Simulation summary

Compound; Symmetry; Theory; Center of gravity of the occupied W d-projected DOS [eV]
h-ditungsten trinitride; -; r²SCAN; -4.41
Si1 W1; P4/nmm; r²SCAN; -3.06